Computed values

bare GaN(10-10), Si atom (bonded to 3 Cl and Si, and to N of the surface) of intact adsorbed Si2Cl6, coverage 1.01 per nm²
functional: r²SCAN+rVV10
remark: partly dissociated, with a bond stretched by over 18%; at best metastable, as a reacted form is lower
minimum Si–Cl bond length: 2.09 angstrom
length of the longest silicon–chlorine bond: 2.48 angstrom
d_Si-Si: 2.39 angstrom
Si–N bond length to the surface: 1.76 angstrom
vertical position with respect to the top non-H surface atom prior to adsorption: 1.9 angstrom